Formula; Symmetry; Method; C_abs/V of a small sphere in water (400–700 nm) [μm²/μm³]; C_abs/V of a small sphere in water (700–1350 nm) [μm²/μm³]
CHf2Tl MAX phase; -; DFT (r2SCAN); 16; 5.0
LaNi2Sb2Sr; P-3m1, no. 164; DFT (r2SCAN); 21; 8.7
NbRu5Zr4; P4/mmm, no. 123; DFT (r2SCAN); 9.2; 4.8
Li3MgHg2; P-3m1; DFT (r2SCAN); 14; 3.1
SrYAg2; Amm2; DFT (r2SCAN); 36; 6.4
RuSnZr; P4/nmm, no. 129; DFT (r2SCAN); 9.3; 5.9
Ga5YZn; P4/mmm, no. 123; DFT (r2SCAN); 11; 2.2
CoNi4Rh4; I4/mmm, no. 139; DFT (r2SCAN); 11; 2.5